First-principles data

When Ni5PdPtCo in P4/mmm is calculated with GGA-PBEsol, the volume is 11.6 Å³ per atom. We ran EAM (force field) on Ag2Au2Mg3 in R-3m and found that its volume is 19.0 Å³ per atom. We ran GGA-PBEsol on SrIrRhO6 in P312 and found that its volume is 13.7 Å³ per atom. When Mg2Ba2SiGe in Pmc21 is calculated with GGA-PBEsol, the volume is 27.2 Å³ per atom. We ran SevenNet-0+D3(BJ) (machine-learned potential) on Al4RbK3As4O2 in P1 and found that its volume is 22.9 Å³ per atom. We ran r2SCAN+rVV10 on NiIrSe4 in C2/m and found that its volume is 19.1 Å³ per atom. We ran r²SCAN on Ba6Hf3ZrO14 in Amm2 and found that its volume is 15.8 Å³ per atom. We ran vdW-DF-C09 on AuHf3N in Pm-3m and found that its volume is 16.6 Å³ per atom.